An O atom (bonded to 3 In and 1 Zn; 2.85 Å from the defect) at interstitial H (charge -1; as H on metal; nearest metals In at 1.9 Å, In at 1.9 Å, In at 3.1 Å, In at 3.3 Å and Zn at 3.4 Å) in amorphous In-Zn oxide (In:Zn = 5:1) was studied in LAK on r²SCAN geometries (remark: such values missed their lab check; a learned potential made the glass; usually not the lowest form at this charge), where its C_Q (e²qQ/h) of ¹⁷O equals -1.65 MHz.
Within DFT (r2SCAN), an In atom (bonded to 6 O; 3.76 Å from the defect) (the lower in shift of 2 such) at an O vacancy with one H 4.6 Å away (charge +1; as H on metal; the missing O was bonded to 1 In and 3 Zn; the metals nearest to the vacant site are Zn at 1.9 Å, Zn at 2.3 Å, In at 2.6 Å, Zn at 2.9 Å and Ga at 3.2 Å) in amorphous InGaZnO4 (cooled at 270 K/ps) (remark: not checked against measurements; a learned potential made the glass; includes a lasting rearrangement of the glass; without the cell's charged background, about 0.2 eV higher per unit of positive charge; with the core hole its sign may differ) is found to have a ΔE_B(In 1s, initial state) with respect to the pristine-film In average of -0.92 eV and an In 1s BE shift (initial state only, same atom, defective minus pristine) of -0.25 eV.
Within PBEsol + non-self-consistent spin-orbit coupling on rescaled r²SCAN geometries, an unsupported (010) film with a thickness of 0.46 nm, made of orthorhombic RhSi (Pnma, orthorhombic) (3 atomic layers, 300 K, current along [001]) (remark: not checked against measurements; functionals differ widely on its moments; run without spin, though it may be magnetic) is found to have a ballistic conductance divided by width (G_b/W) of 2.69 G₀/nm, a ballistic conductance per unit cross-sectional area of 0.451 ×10¹⁵ S/m², a ballistic conductance per unit area relative to bulk of 1.91 and a (σ/τ)/(σ/τ)_bulk at equal constant τ of 1.35.
solid Al2(C8H18As)2(Et)4 (C8H18As has SMILES CC(C)(C)[As-]C(C)(C)C) (molecular crystal, space group P2/c, 2 formula units per primitive cell, hypothetical packing copied from the In analogue) was studied in rev-vdW-DF2, where its d_avg(Al–C) equals 2.006 angstrom, its d_avg(Al–As) equals 2.588 angstrom, its closest intermolecular C···H contact equals 2.75 angstrom, its shortest intermolecular H···H distance equals 2.36 angstrom and its shortest intermolecular C···C distance equals 3.62 angstrom.